RhCuRu₄Ti₆ (I4/mmm, no. 139) / vdW-DF-C09 (remark: doubtful: it includes the strain energy of another functional's geometry) / E_mix (ref. Ti₃Ru₂Cu and Ti₃Ru₂Rh, both P4/mmm): -4.294 meV/atom